## sapphire (alumina), Os<sub>Al</sub> defect, charge +2, spin 3/2, about C3 symmetry, nucleus: Al with 6 O at 1.82 to 2.03 Å, 3.6 Å from the atom with the most spin, mean of 3 alike
HSE results
remark: the isotropic part lacks core polarization
principal ²⁷Al hyperfine coupling of smallest magnitude: 1.43 MHz
intermediate-magnitude principal value of the ²⁷Al hyperfine tensor: 1.51 MHz
principal ²⁷Al hyperfine coupling of largest magnitude: 3.54 MHz

## AlN (aluminum nitride), substitutional vanadium impurity at the Al site, charge -1, spin 3/2, about C1 symmetry, nucleus: Al with 4 N at 1.84 to 1.91 Å, 3.14 Å from the atom with the most spin
HSE results
remark: the isotropic part lacks core polarization
principal ²⁷Al hyperfine coupling of smallest magnitude: 4.64 MHz
intermediate-magnitude principal value of the ²⁷Al hyperfine tensor: 5.15 MHz
principal ²⁷Al hyperfine coupling of largest magnitude: 6.35 MHz